DFT results

Ir(001) on YTaO4(010) (M′-fergusonite structure); r2SCAN+rVV10 (remark: this method failed a lab check: a work of adhesion's change between two substrates); ideal work of separation: 1.16 J m⁻²; work of adhesion W<sub>ad</sub> (at most 2γ_metal): 1.16 J m⁻²; Young's contact angle: 132 degrees